r2SCAN+rVV10 run on CrAsSe3 in Pnma (remark: without LO-TO splitting) finished: highest-frequency Γ mode without LO–TO splitting = 288 cm^-1
r²SCAN run on BiMgO3 in P21/c (remark: has imaginary modes; without LO-TO splitting) finished: highest-frequency Γ mode without LO–TO splitting = 618 cm^-1
r²SCAN run on dibismuth tetroxide in P42/mnm (remark: has imaginary modes; without LO-TO splitting) finished: highest-frequency Γ mode without LO–TO splitting = 449 cm^-1
r²SCAN run on La2CuP2O in C2/m (remark: without LO-TO splitting) finished: highest-frequency Γ mode without LO–TO splitting = 443 cm^-1
r2SCAN+rVV10 run on Cs3RhO3 in Cmcm (remark: without LO-TO splitting) finished: highest-frequency Γ mode without LO–TO splitting = 718 cm^-1
r2SCAN+rVV10 run on CuC10N4H4S4Cl2 in P-1 (remark: without LO-TO splitting) finished: highest-frequency Γ mode without LO–TO splitting = 3234 cm^-1
r2SCAN+U run on YMnGaO5 in Pbam (remark: without LO-TO splitting) finished: highest-frequency Γ mode without LO–TO splitting = 778 cm^-1
r2SCAN+rVV10 run on Mo3Se2S4 in P-6m2 (remark: without LO-TO splitting) finished: highest-frequency Γ mode without LO–TO splitting = 466 cm^-1
r2SCAN+rVV10 run on W2MoS6 in P-6m2 (remark: without LO-TO splitting) finished: highest-frequency Γ mode without LO–TO splitting = 473 cm^-1
r2SCAN+rVV10 run on CsCoScSe3 in Cmcm (remark: without LO-TO splitting) finished: highest-frequency Γ mode without LO–TO splitting = 274 cm^-1
r2SCAN+rVV10 run on K2PtAs2 in Cmcm (remark: without LO-TO splitting) finished: highest-frequency Γ mode without LO–TO splitting = 289 cm^-1
r²SCAN run on tribarium tungstate in P-1 (remark: without LO-TO splitting) finished: highest-frequency Γ mode without LO–TO splitting = 796 cm^-1
r2SCAN+rVV10 run on tribasic lead sulfate (Pb4O2(SO4)(OH)2) (remark: without LO-TO splitting) finished: highest-frequency Γ mode without LO–TO splitting = 3765 cm^-1
r²SCAN run on PdP2O7 in P21/c (remark: without LO-TO splitting) finished: highest-frequency Γ mode without LO–TO splitting = 1173 cm^-1
r²SCAN run on Ba2F5 in Ibam (remark: has imaginary modes; without LO-TO splitting) finished: highest-frequency Γ mode without LO–TO splitting = 280 cm^-1
r2SCAN+rVV10 run on chalcopyrite MgGeSb2 (remark: without LO-TO splitting) finished: highest-frequency Γ mode without LO–TO splitting = 263 cm^-1
r²SCAN run on BiPdTeO6 in P-31c (remark: without LO-TO splitting) finished: highest-frequency Γ mode without LO–TO splitting = 659 cm^-1
r²SCAN run on Y2CF2 in P-3m1 (remark: without LO-TO splitting) finished: highest-frequency Γ mode without LO–TO splitting = 550 cm^-1
r2SCAN+rVV10 run on CaAu2SiTe4 in I222 (remark: without LO-TO splitting) finished: highest-frequency Γ mode without LO–TO splitting = 353 cm^-1
r2SCAN+U run on W3O6(P2O7) in P21/m (remark: has imaginary modes; without LO-TO splitting) finished: highest-frequency Γ mode without LO–TO splitting = 1190 cm^-1
r²SCAN run on potassium dibromotetranitroplatinate(IV) in P21/c (remark: without LO-TO splitting) finished: highest-frequency Γ mode without LO–TO splitting = 1524 cm^-1
r²SCAN run on BaSeF6 in R-3m (remark: has imaginary modes; without LO-TO splitting) finished: highest-frequency Γ mode without LO–TO splitting = 566 cm^-1
r²SCAN run on Cu2InGaO4 in P-3m1 (remark: without LO-TO splitting) finished: highest-frequency Γ mode without LO–TO splitting = 739 cm^-1
r²SCAN run on Li4NCl in R-3m (remark: without LO-TO splitting) finished: highest-frequency Γ mode without LO–TO splitting = 626 cm^-1